Simulation summary

A neutral Se vacancy (next to 1 In and 3 Ti) in CuTi4InSe8 (I-4m2) (28-atom cell) was studied in r2SCAN, where its electronic DOS in a window of about ±0.4 eV centered on the Fermi energy equals 0.328 states/eV per atom, its spin polarization near the Fermi level equals 82.06 %, its total spin moment ms of the cell equals 7.898 Bohr magnetons and its largest atomic spin magnetic moment equals 0.886 Bohr magnetons. A neutral Te vacancy (site 4 of 4) in Hf2NbSe2Te4 (No. 156) (supercell size: 36 atoms) was studied in optB88-vdW, where its electronic DOS in a window of about ±0.4 eV centered on the Fermi energy equals 0.467 states/eV per atom. Within HSE06, Lu on the La site in LaYIrZn (No. 216) (1 of 8 replaced) is found to have an electronic DOS in a window of about ±0.4 eV centered on the Fermi energy of 0.449 states/eV per atom. Within rMS-RPBEl, YCu6Ge2 (No. 123) is found to have an electronic DOS in a window of about ±0.4 eV centered on the Fermi energy of 0.319 states/eV per atom. Within PBEsol, Pb substituting for Ti (site 3 of 3) in Hf2Zr2Ti3N7 (R3m) (11.1% Pb) is found to have an electronic DOS in a window of about ±0.4 eV centered on the Fermi energy of 0.349 states/eV per atom. Ta substituting for Ca (site 2 of 2) in CaPd3Si2 (Imm2) (1 in 6) was studied in r2SCAN, where its electronic DOS in a window of about ±0.4 eV centered on the Fermi energy equals 0.420 states/eV per atom. Pb on the Fe site in Heusler FeCo2Ge (No. 225) (1 of 8 replaced) was studied in LDA, where its electronic DOS in a window of about ±0.4 eV centered on the Fermi energy equals 1.180 states/eV per atom, its spin polarization near the Fermi level equals -59.65 %, its total spin moment ms of the cell equals 36.69 Bohr magnetons and its largest atomic spin magnetic moment equals 2.626 Bohr magnetons. Within HISS, Ag on the Pd site (14-fold site) in Pd3Si (No. 82) (dopant: Ag, 4.17%) is found to have an electronic DOS in a window of about ±0.4 eV centered on the Fermi energy of 0.289 states/eV per atom. Within PBEsol, neutral antisite Ti on the Mo sublattice in TiMoCN (No. 164) (supercell size: 32 atoms) is found to have an electronic DOS in a window of about ±0.4 eV centered on the Fermi energy of 0.473 states/eV per atom. Within OFR2, Sb on the P site in CaNi4AsP2 (No. 123) (1 of 8 replaced) is found to have an electronic DOS in a window of about ±0.4 eV centered on the Fermi energy of 0.584 states/eV per atom. Pb on the Si site in Ir3Si (No. 140) (1 of 8 replaced) was studied in r2SCAN+rVV10, where its electronic DOS in a window of about ±0.4 eV centered on the Fermi energy equals 0.548 states/eV per atom. Within PBEsol, neutral antisite Fe on the La sublattice in LaTi2FeO6 (No. 146) (supercell size: 40 atoms) is found to have an electronic DOS in a window of about ±0.4 eV centered on the Fermi energy of 0.483 states/eV per atom, a spin polarization near the Fermi level of -84.04 %, a total spin moment ms of the cell of 17 Bohr magnetons and a largest atomic spin magnetic moment of 3.539 Bohr magnetons. Neutral antisite Sn on the Sb sublattice in Au2Cu2SnSb (No. 107) (supercell size: 30 atoms) was studied in PBEsol, where its electronic DOS in a window of about ±0.4 eV centered on the Fermi energy equals 0.328 states/eV per atom. Within TM, ordered In2Si0.5Ge0.5STe2 (No. 38) is found to have an electronic DOS in a window of about ±0.4 eV centered on the Fermi energy of 0.396 states/eV per atom. MgIn2 (No. 15) was studied in PBEsol, where its electronic DOS in a window of about ±0.4 eV centered on the Fermi energy equals 0.403 states/eV per atom. Within HSEsol, a neutral Ni vacancy in Ni3Ge (No. 194) (supercell size: 24 atoms) is found to have an electronic DOS in a window of about ±0.4 eV centered on the Fermi energy of 0.415 states/eV per atom. Ti2RhCuAl8 (No. 123) was studied in PBEsol, where its electronic DOS in a window of about ±0.4 eV centered on the Fermi energy equals 0.551 states/eV per atom. Within HISS, Mn on the Ti site (next to 6 Ge) in Ti3SiGe2 (No. 194) (1 of 18 replaced) is found to have an electronic DOS in a window of about ±0.4 eV centered on the Fermi energy of 0.231 states/eV per atom, a spin polarization near the Fermi level of 8.57 %, a total spin moment ms of the cell of 2.862 Bohr magnetons and a largest atomic spin magnetic moment of 3.958 Bohr magnetons. Within HSE12s, a neutral La vacancy (next to 1 La, 12 Ni and 3 Y) in La3YNi8 (No. 8) (supercell size: 36 atoms) is found to have an electronic DOS in a window of about ±0.4 eV centered on the Fermi energy of 0.441 states/eV per atom. Nb10Ga6C (No. 162) was studied in HISS, where its electronic DOS in a window of about ±0.4 eV centered on the Fermi energy equals 0.412 states/eV per atom. Within HSE06, Ga substituting for Sn in RhSn2 (I4/mcm) (1 in 16) is found to have an electronic DOS in a window of about ±0.4 eV centered on the Fermi energy of 0.286 states/eV per atom. Y4IrTe3 (No. 65) was studied in r2SCAN+SOC, where its electronic DOS in a window of about ±0.4 eV centered on the Fermi energy equals 0.570 states/eV per atom. Within r2SCAN, a neutral C interstitial in Mg2Rh2Si (No. 127) (supercell size: 40 atoms) is found to have an electronic DOS in a window of about ±0.4 eV centered on the Fermi energy of 0.292 states/eV per atom. Within LDA, VSnS2Se2 (No. 164) is found to have an electronic DOS in a window of about ±0.4 eV centered on the Fermi energy of 0.423 states/eV per atom, a spin polarization near the Fermi level of 45.66 % and a largest atomic spin magnetic moment of 0.932 Bohr magnetons. Within PBEsol, Mg3RuPd2Ge3 (No. 189) is found to have an electronic DOS in a window of about ±0.4 eV centered on the Fermi energy of 0.432 states/eV per atom. Within r2SCAN, a neutral As vacancy in Zr5Si2As (No. 69) (supercell size: 32 atoms) is found to have an electronic DOS in a window of about ±0.4 eV centered on the Fermi energy of 0.856 states/eV per atom. Within r2SCAN+rVV10, Mo8CP3 (P422) is found to have an electronic DOS in a window of about ±0.4 eV centered on the Fermi energy of 0.665 states/eV per atom and a formation energy referenced to the I4/mcm phases of Mo2P and Mo2C of 45.83 meV atom⁻¹. Within HSE12s, Nb2Pd4InGa (Pmmm) is found to have an electronic DOS in a window of about ±0.4 eV centered on the Fermi energy of 0.523 states/eV per atom. ZrSeTe (P21/m) was studied in rVV10, where its electronic DOS in a window of about ±0.4 eV centered on the Fermi energy equals 0.252 states/eV per atom. Within HSE06, CaPd2PAs (I4mm) is found to have an electronic DOS in a window of about ±0.4 eV centered on the Fermi energy of 0.309 states/eV per atom. Within PBEsol, neutral antisite Ag on the In sublattice in MnAgIn2Se4 (No. 121) (supercell size: 32 atoms) is found to have an electronic DOS in a window of about ±0.4 eV centered on the Fermi energy of 0.247 states/eV per atom, a spin polarization near the Fermi level of -53.48 %, a total spin moment ms of the cell of 18.63 Bohr magnetons and a largest atomic spin magnetic moment of 4.069 Bohr magnetons. Within PBEsol, a neutral Ta vacancy (next to 8 Ta) in Ta10Nb3 (No. 2) (supercell size: 26 atoms) is found to have an electronic DOS in a window of about ±0.4 eV centered on the Fermi energy of 1.254 states/eV per atom.